First-principles data

compound	space group	case	method	remark	result	measured
rhombohedral BTO	R3m, no. 160	H_O center, substitution level 1/21	MACE-MPA-0 (machine-learned potential)	-	substitution energy 3.8 eV	-
monoclinic lead cadmium telluride (Pb4CdTe5)	C2/m, no. 12	-	GGA-PBEsol	doubtful: it relaxed to a cell whose proportions differ from the given one's by over 8%; without LO-TO splitting	highest Γ-point phonon frequency 119 cm^-1	-
orthorhombic Al2AsSb	Pmm2, no. 25	Al_As^{0} center (site 2 of 2), 48-atom host supercell	HSE	-	computed widest DOS gap near the Fermi level E_F 0.944 eV; computed occupied-unoccupied gap 0.000 eV	-
cubic cesium hexachlorocerate(IV)	Fm-3m, no. 225	(111)-oriented surface, d_slab = 6.1 Å	HSE	-	computed E_gap 3.5 eV	-
(111)-oriented cubic ZrPt3 surface	-	d_slab = 4.6 Å	HSE	-	density of states within about 0.2 eV of the Fermi energy 0.644 states/eV per atom	-
monoclinic barium silver iodide (BaAgI3)	C2/m, no. 12	(001)-oriented surface, d_slab = 5.1 Å	HSE	-	valence band maximum below the vacuum level 6.6 eV	-
BaCa2Mg2Sn2	R-3m	-	MACE-MPA-0 (machine-learned potential)	-	Voigt–Reuss–Hill shear modulus 17.01 GPa; Young's modulus (Voigt–Reuss–Hill average) 41.99 GPa; C11 54.11 GPa; C12 17.73 GPa; C13 12.54 GPa; C33 44.98 GPa	-
SiSn	I213	(001) surface, 14.3 Å film, hydrogen-capped	DFT-LDA	-	density of states within about 0.2 eV of the Fermi energy 0.178 states/eV per atom	-
Rb2TcCl2Br4	I4/mmm	(101) surface, 5.8 Å film	DFT-LDA	-	density of states within about 0.2 eV of the Fermi energy 1.297 states/eV per atom	-
tetragonal Ta2Ru intermetallic	I4/mmm, no. 139	(001)-oriented surface, d_slab = 9.7 Å	HSE	-	computed E_gap 0.0 eV	-
rhombohedral MgTi2Pd4Zn intermetallic	R-3m, no. 166	Vac_Pd^{0} center (8-fold site), 32-atom host supercell	r²SCAN	-	density of states within about 0.4 eV of the Fermi energy 0.782 states/eV per atom	-
Zr2Ti2CrN5	I4/mmm	(110) surface, 6.6 Å film	HSE	-	total magnetic moment per atom 0.3 μB per atom	-
MnVSb2O8	Cmmm	-	GGA-PBEsol	-	total magnetic moment per atom 0.5 μB per atom	-
Cu2Ga6As3PTe4	Fmm2	-	r²SCAN	doubtful	electron band mass 0.06 mₑ	-
FrKCl2	R-3m	neutral Cl vacancy, 28-atom cell	r²SCAN	-	average outward relaxation of the first-neighbor shell around the defect 0.052 angstrom; maximum host-atom displacement 0.086 angstrom	-
monoclinic hafnium titanium nitride (Hf2TiN3)	P21/m, no. 11	S_N center (next to 5 Hf and 1 Ti), substitution level 1/12	r²SCAN	doubtful: two programs disagree under PBEsol	substitution energy 3.0 eV	-
orthorhombic SbTaO4	Cmc21, no. 36	-	MS0	-	formation energy per atom -2.3 eV per atom	-
(10-11)-oriented Nb6Ni7 μ phase surface	-	d_slab = 8.2 Å	r²SCAN	-	surface formation energy 2.7 J/m²	-
orthorhombic Cu2SiS3	Imm2, no. 44	-	HSE	-	a-axis length 3.623 angstrom; b-axis lattice constant 11.00 angstrom; unit-cell edge length c 5.365 angstrom; calculated density 3.906 g/cm3; average nearest-neighbour interatomic distance 2.184 angstrom; minimum interatomic distance 2.085 angstrom	Cu2SiS3 (tetragonal): density 3.63 g/cm³ (300 K, low-temperature allotrope)
trigonal tantalum niobium tungsten carbide (Ta2NbWC2)	P3m1, no. 156	(11-20)-oriented surface, d_slab = 7.7 Å	DFT-LDA	-	computed E_gap 0.0 eV	-
tetragonal copper aluminum germanide (Cu9Al2Ge)	P4/mmm, no. 123	Ge_Cu^{0} center (site 2 of 4), 48-atom host supercell	GGA-PBEsol	-	density of states within about 0.4 eV of the Fermi energy 0.293 states/eV per atom	-
PtAl4Si	R-3m	(10-10) surface, 6.1 Å film	HSE	-	computed E_gap 0.0 eV	-
LaY3O6	R3	Sr substituting for La, 1 in 4	r2SCAN+D3(BJ)	-	total spin moment m_s of the cell 1 Bohr magnetons; largest local magnetic moment (spin contribution) 0.082 Bohr magnetons	-
Mg3Ir2ZnSi2	P3m1	-	HSE	-	density of states within about 0.4 eV of the Fermi energy 0.213 states/eV per atom	-
orthorhombic francium gold selenide (FrAuSe)	Cmcm, no. 63	(100)-oriented surface, d_slab = 7.3 Å	HSE	-	computed minimum vertical band gap 2.458 eV	-
monoclinic Ba2P7Br	P21/m, no. 11	I_Br center, substitution level 1/4	GGA-PBEsol	-	computed widest DOS gap near the Fermi level E_F 1.330 eV; computed occupied-unoccupied gap 1.330 eV	-
monoclinic In2Ga5As6Sb	Cm, no. 8	H_i^{0} center, 42-atom host supercell	WC	doubtful	total spin moment m_s of the cell 0.346 Bohr magnetons; largest local magnetic moment (spin contribution) 0.087 Bohr magnetons	-
tetragonal Rh4Ni intermetallic	I4/mmm, no. 139	-	r2SCAN+rVV10	-	density of states within about 0.4 eV of the Fermi energy 1.414 states/eV per atom	-
orthorhombic Nb2Co3Ag intermetallic	Ama2, no. 40	-	r²SCAN	-	density of states within about 0.4 eV of the Fermi energy 1.156 states/eV per atom	-
tetragonal hafnium copper germanide (HfCuGe2)	P4/nmm, no. 129	(101)-oriented surface, d_slab = 3.5 Å	r²SCAN	-	average nearest-neighbour interatomic distance 2.454 angstrom; slab thickness d between the centres of the outermost atoms 2.702 angstrom; minimum interatomic distance 2.324 angstrom	-
rhombohedral zinc indium aluminum oxide (Zn2InAl3O8)	R-3m, no. 166	Zn_Al^{0} center, 28-site supercell, all Δμ = 0 relative to the elemental phases	r2SCAN+D4	-	E_form 6.1 eV	-
rhombohedral Rh3Ga2Al2 intermetallic	R-3m, no. 166	(0001)-oriented surface, d_slab = 6.7 Å	WC	-	work function φ 4.6 eV	-